{"formula": "the aqueous cleavage of the Si-N bond of SiF3-NHSiH3 (a cluster model of silicon nitride) by HF2⁻", "case": "3 further explicit waters, etchant at 1 mol/L, associative path", "xc": "ωB97M-V/SMD//B3LYP-D4", "remark": "this method missed its lab check", "electronic energy of the fourth transition state relative to the separated reactants (Si-N breaks and H transfer) [kJ/mol]": -93.2, "electronic energy of the product complex relative to the separated reactants [kJ/mol]": -157.8}
{"formula": "H2SO4-mediated Si–O bond hydrolysis in SiF3–OSiH3 (SiO2 cluster model) in water", "case": "explicit solvation by 3 extra waters, 1 molar etchant in preassociated form, associative channel", "xc": "ωB97M-V/SMD//B3LYP-D4", "remark": "this method missed its lab check; no saddle was found, so a constrained structure stands in for it", "electronic energy of the fourth transition state relative to the separated reactants (Si-O breaks) [kJ/mol]": -11.1}
{"formula": "breaking of the Si-Ge bond in a cluster model of SiGe, SiH(GeH3)2-GeH3, on reaction with HF2⁻ in the aqueous phase", "case": "associative pathway, 3 additional explicit waters, etchant concentration 1 mol/L", "xc": "ωB97M-V/SMD//B3LYP-D4", "remark": "this method missed its lab check", "electronic energy of the fourth transition state relative to the separated reactants (2 H transfers) [kJ/mol]": 32.9, "electronic energy of the product complex relative to the separated reactants [kJ/mol]": -89.9}
{"formula": "the aqueous cleavage of the Si-N bond of Si(NH2)2F-NHSiH3 (a cluster model of silicon nitride) by acid hydrolysis with H3O⁺", "case": "4 further explicit waters, etchant at 1 mol/L, associative path", "xc": "ωB97M-V/SMD//B3LYP-D4", "remark": "this method missed its lab check", "electronic energy of the fourth transition state relative to the separated reactants (Si-N breaks) [kJ/mol]": -81.2, "electronic energy of the product complex relative to the separated reactants [kJ/mol]": -182.4}
{"formula": "the aqueous cleavage of the Y-O bond of Y(OH)2(H2O)-OY(OH)2(H2O) (a cluster model of Y2O3) by H3PO4", "case": "3 further explicit waters, etchant at 1 mol/L, a path on which the metal first binds the new group", "xc": "ωB97M-V/SMD//B3LYP-D4", "remark": "this method missed its lab check; includes the metal's uptake of water; the metal may hold too few waters; forms with a further bridge, which can be much lower, were left out", "electronic energy of the fourth transition state relative to the separated reactants (H transfer) [kJ/mol]": -228.7, "electronic energy of the fourth intermediate relative to the separated reactants (with the bond whole and a new group other than water on the metal) [kJ/mol]": -269.0, "electronic energy of the fifth transition state relative to the separated reactants (Y-O breaks) [kJ/mol]": -215.7, "electronic energy of the product complex relative to the separated reactants [kJ/mol]": -219.3}
{"formula": "the aqueous oxidation of the Ge-Sn bond of GeF3-SnH3 (a cluster model of GeSn) by peracetic acid", "case": "3 further explicit waters, etchant at 1 mol/L, multistep oxidation", "xc": "ωB97M-V/SMD//B3LYP-D4", "remark": "this method missed its lab check", "electronic energy of the fourth transition state relative to the separated reactants (Sn-O forms and Sn-O breaks) [kJ/mol]": -34.0, "electronic energy of the fourth intermediate relative to the separated reactants (with the bond broken and nothing in its place) [kJ/mol]": -45.8, "electronic energy of the fifth transition state relative to the separated reactants (Ge-O forms and O-O breaks) [kJ/mol]": 36.8, "electronic energy of the product complex relative to the separated reactants [kJ/mol]": -442.3}
{"formula": "H2SO4-induced splitting of In(OH)2(H2O)-AsH2 (InAs model cluster) at its In–As bond under aqueous conditions", "case": "via initial addition of the incoming ligand to the metal, 1 M etchant as a preformed complex, 3 added explicit waters", "xc": "ωB97M-V/SMD//B3LYP-D4", "remark": "this method missed its lab check; no saddle was found, so a constrained structure stands in for it; includes the metal's uptake of water; the metal may hold too few waters", "electronic energy of the fourth transition state relative to the separated reactants (In-As breaks) [kJ/mol]": -72.9}
{"formula": "wet-etch step in which aqueous F⁻ breaks the Si-O bond of SiF3-OGe(OH)3 (cluster model for SiGe oxide)", "case": "associative pathway, 3 additional explicit waters, etchant concentration 1 mol/L", "xc": "ωB97M-V/SMD//B3LYP-D4", "remark": "this method missed its lab check", "electronic energy of the fourth transition state relative to the separated reactants (Si-O breaks) [kJ/mol]": -103.4, "electronic energy of the product complex relative to the separated reactants [kJ/mol]": -117.4}
{"formula": "the aqueous oxidation of the Ge-Si bond of Ge(SiH3)(OH)2-SiH3 (a cluster model of SiGe) by H2O2 with F⁻", "case": "3 further explicit waters, etchant at 1 mol/L, its parts already together, multistep oxidation", "xc": "ωB97M-V/SMD//B3LYP-D4", "remark": "this method missed its lab check", "electronic energy of the fourth transition state relative to the separated reactants (Ge-O forms, O-O breaks and 2 H transfers) [kJ/mol]": 11.7, "electronic energy of the product complex relative to the separated reactants [kJ/mol]": -509.7}
{"formula": "Ge-Si bond breaking by F⁻(aq) in SiGe modeled as a GeHF2-SiH3 cluster", "case": "associative pathway, 3 additional explicit waters, etchant concentration 1 mol/L", "xc": "ωB97M-V/SMD//B3LYP-D4", "remark": "this method missed its lab check", "electronic energy of the fourth transition state relative to the separated reactants (2 H transfers) [kJ/mol]": 79.1, "electronic energy of the product complex relative to the separated reactants [kJ/mol]": -91.1}